First-principles data

With DFT-r2SCAN, we obtain for interstitial O in amorphous In-Ga-Zn-O with an In:Ga:Zn atomic ratio of 1:4:1 (charge -2, as an oxide ion, with O bonded to Ga at 1.86 Å, Ga at 1.92 Å, In at 2.23 Å) (remark: a learned potential made the glass) a highest harmonic wavenumber of the defect's atoms, with the host held of 597 cm-1 and a Bader charge of that O of -1.32 e.